First-principles data

According to HSE06 + SOC, electrons in SnF3 in Fm-3m has a Seebeck coefficient at 600 K and a carrier concentration of 1e+18 cm⁻³ of -616 μV/K, a Seebeck coefficient at 600 K and a carrier concentration of 1e+19 cm⁻³ of -418 μV/K, a Seebeck coefficient at 600 K and a carrier concentration of 1e+20 cm⁻³ of -226 μV/K and a Seebeck coefficient at 600 K and a carrier concentration of 1e+21 cm⁻³ of -76 μV/K.
According to HSE06 + SOC, electrons in the conduction band of Pb2O5Se in C2/m has a Seebeck coefficient at 600 K and a carrier concentration of 1e+18 cm⁻³ of -563 μV/K, a Seebeck coefficient at 600 K and a carrier concentration of 1e+19 cm⁻³ of -365 μV/K, a Seebeck coefficient at 600 K and a carrier concentration of 1e+20 cm⁻³ of -176 μV/K and a Seebeck coefficient at 600 K and a carrier concentration of 1e+21 cm⁻³ of -50 μV/K.
At the HSE06 + SOC level, holes in BeZnSi2As4 in I-4 shows a Seebeck coefficient at 600 K and a carrier concentration of 1e+18 cm⁻³ of 572 μV/K, a Seebeck coefficient at 600 K and a carrier concentration of 1e+19 cm⁻³ of 376 μV/K, a Seebeck coefficient at 600 K and a carrier concentration of 1e+20 cm⁻³ of 198 μV/K and a Seebeck coefficient at 600 K and a carrier concentration of 1e+21 cm⁻³ of 80 μV/K.
According to HSE06 + SOC, hole transport in CsHS2O7 in P-1 (remark: The holes are so heavy that they may hop rather than move in bands, which the calculation assumes) has a Seebeck coefficient at 600 K and a carrier concentration of 1e+18 cm⁻³ of 782 μV/K, a Seebeck coefficient at 600 K and a carrier concentration of 1e+19 cm⁻³ of 584 μV/K, a Seebeck coefficient at 600 K and a carrier concentration of 1e+20 cm⁻³ of 385 μV/K and a Seebeck coefficient at 600 K and a carrier concentration of 1e+21 cm⁻³ of 182 μV/K.
At the r2SCAN + SOC level, hole transport in lanthanum niobate in P2/c shows a Seebeck coefficient at 600 K and a carrier concentration of 1e+18 cm⁻³ of 741 μV/K, a Seebeck coefficient at 600 K and a carrier concentration of 1e+19 cm⁻³ of 543 μV/K, a Seebeck coefficient at 600 K and a carrier concentration of 1e+20 cm⁻³ of 348 μV/K and a Seebeck coefficient at 600 K and a carrier concentration of 1e+21 cm⁻³ of 170 μV/K.
At the r2SCAN + SOC level, electrons in the conduction band of Ga2Mg2SrN4 in Cm shows a Seebeck coefficient at 600 K and a carrier concentration of 1e+18 cm⁻³ of -394 μV/K, a Seebeck coefficient at 600 K and a carrier concentration of 1e+19 cm⁻³ of -205 μV/K and a Seebeck coefficient at 600 K and a carrier concentration of 1e+20 cm⁻³ of -67 μV/K.
According to HSE06 + SOC, holes in Cu2CdSnSeS3 in Cm has a Seebeck coefficient at 600 K and a carrier concentration of 1e+18 cm⁻³ of 666 μV/K, a Seebeck coefficient at 600 K and a carrier concentration of 1e+19 cm⁻³ of 468 μV/K, a Seebeck coefficient at 600 K and a carrier concentration of 1e+20 cm⁻³ of 278 μV/K and a Seebeck coefficient at 600 K and a carrier concentration of 1e+21 cm⁻³ of 115 μV/K.
According to r2SCAN + SOC, hole transport in Sn4CaTe5 in Immm (remark: The undoped crystal's own electrons and holes change the coefficient by 10 μV/K or more up to 10¹⁸ per cm³ at 600 K and up to 10¹⁹ at 900 K, and the second set's often at heavier doping and lower temperature too. Those values hang on the gap, and on giving electrons and holes the same relaxation time. r2SCAN usually makes a gap too narrow. HSE06 gives these bands a gap of 0.40 eV) has a Seebeck coefficient at 600 K and a carrier concentration of 1e+18 cm⁻³ of 248 μV/K, a Seebeck coefficient at 600 K and a carrier concentration of 1e+19 cm⁻³ of 216 μV/K, a Seebeck coefficient at 600 K and a carrier concentration of 1e+20 cm⁻³ of 148 μV/K and a Seebeck coefficient at 600 K and a carrier concentration of 1e+21 cm⁻³ of 56 μV/K.
At the DFT-HSE06 level, electrons in the conduction band of DyLi3Sb2 in P-3m1 shows a Seebeck coefficient at 600 K and a carrier concentration of 1e+18 cm⁻³ of -21 μV/K, a Seebeck coefficient at 600 K and a carrier concentration of 1e+19 cm⁻³ of -132 μV/K, a Seebeck coefficient at 600 K and a carrier concentration of 1e+20 cm⁻³ of -183 μV/K and a Seebeck coefficient at 600 K and a carrier concentration of 1e+21 cm⁻³ of -75 μV/K.
According to r2SCAN + SOC, hole transport in silicon monoselenide in Cmc21 (remark: The undoped crystal's own electrons and holes change the coefficient by 10 μV/K or more up to 10¹⁸ per cm³ at 600 K and up to 10¹⁹ at 900 K, and the second set's often at heavier doping and lower temperature too. Those values, of which some even have their sign reversed, hang on the gap, and on giving electrons and holes the same relaxation time. r2SCAN usually makes a gap too narrow. HSE06 gives these bands a gap of 1.01 eV) has a Seebeck coefficient at 600 K and a carrier concentration of 1e+18 cm⁻³ of 540 μV/K, a Seebeck coefficient at 600 K and a carrier concentration of 1e+19 cm⁻³ of 424 μV/K, a Seebeck coefficient at 600 K and a carrier concentration of 1e+20 cm⁻³ of 228 μV/K and a Seebeck coefficient at 600 K and a carrier concentration of 1e+21 cm⁻³ of 63 μV/K.
At the HSE06 + SOC level, electrons in the conduction band of witherite (barium carbonate) in Pnma shows a Seebeck coefficient at 600 K and a carrier concentration of 1e+18 cm⁻³ of -571 μV/K, a Seebeck coefficient at 600 K and a carrier concentration of 1e+19 cm⁻³ of -374 μV/K, a Seebeck coefficient at 600 K and a carrier concentration of 1e+20 cm⁻³ of -187 μV/K and a Seebeck coefficient at 600 K and a carrier concentration of 1e+21 cm⁻³ of -56 μV/K.
At the r2SCAN + SOC level, electrons in the conduction band of ScB3O6 in C2 shows a Seebeck coefficient at 600 K and a carrier concentration of 1e+18 cm⁻³ of -722 μV/K, a Seebeck coefficient at 600 K and a carrier concentration of 1e+19 cm⁻³ of -523 μV/K, a Seebeck coefficient at 600 K and a carrier concentration of 1e+20 cm⁻³ of -325 μV/K and a Seebeck coefficient at 600 K and a carrier concentration of 1e+21 cm⁻³ of -133 μV/K.
According to r2SCAN + SOC, electrons in the conduction band of Al2Zn3SeS5 in R3 has a Seebeck coefficient at 600 K and a carrier concentration of 1e+18 cm⁻³ of -403 μV/K, a Seebeck coefficient at 600 K and a carrier concentration of 1e+19 cm⁻³ of -215 μV/K and a Seebeck coefficient at 600 K and a carrier concentration of 1e+20 cm⁻³ of -105 μV/K.
According to r2SCAN + SOC, electrons in the conduction band of SnSr2O2Se2 in C2/m has a Seebeck coefficient at 600 K and a carrier concentration of 1e+18 cm⁻³ of -718 μV/K, a Seebeck coefficient at 600 K and a carrier concentration of 1e+19 cm⁻³ of -520 μV/K, a Seebeck coefficient at 600 K and a carrier concentration of 1e+20 cm⁻³ of -324 μV/K and a Seebeck coefficient at 600 K and a carrier concentration of 1e+21 cm⁻³ of -140 μV/K.
At the r2SCAN + SOC level, holes in K2U2O7 in P21/c shows a Seebeck coefficient at 600 K and a carrier concentration of 1e+18 cm⁻³ of 713 μV/K, a Seebeck coefficient at 600 K and a carrier concentration of 1e+19 cm⁻³ of 514 μV/K, a Seebeck coefficient at 600 K and a carrier concentration of 1e+20 cm⁻³ of 318 μV/K and a Seebeck coefficient at 600 K and a carrier concentration of 1e+21 cm⁻³ of 132 μV/K.
According to r2SCAN + SOC, electrons in the conduction band of Pt4BaAs6 in C2/c (remark: The undoped crystal's own electrons and holes change the coefficient by 10 μV/K or more up to 10¹⁸ per cm³ at 600 K and up to 10¹⁹ at 900 K, and the second set's often at heavier doping and lower temperature too. Those values hang on the gap, and on giving electrons and holes the same relaxation time. r2SCAN usually makes a gap too narrow. HSE06 gives these bands a gap of 0.64 eV) has a Seebeck coefficient at 600 K and a carrier concentration of 1e+18 cm⁻³ of -324 μV/K, a Seebeck coefficient at 600 K and a carrier concentration of 1e+19 cm⁻³ of -315 μV/K, a Seebeck coefficient at 600 K and a carrier concentration of 1e+20 cm⁻³ of -144 μV/K and a Seebeck coefficient at 600 K and a carrier concentration of 1e+21 cm⁻³ of -50 μV/K.